Computed values

hybrid DFT (HSE06) predicts that the (100) surface of LaRuIrB2 [I-4m2] (7.8 Å film) (remark: doubtful: it includes the strain energy of another functional's geometry) has a surface energy γ of 2.29 J/m².
EAM (force field) predicts that the (101) surface of θ-Al2Cu [I4/mcm] (7.5 Å film) has a surface energy γ of 1.22 J/m².
PET-OMAD-S (machine-learned potential) gives the (100) surface of Ti3Ru [Immm] (9.2 Å film) a surface energy γ of 2.39 J/m².
DFT (r2SCAN) gives a BaIrNiAs2(100) slab [I-4m2, tetragonal] (6.0 Å thin film) a surface energy γ of 0.78 J/m².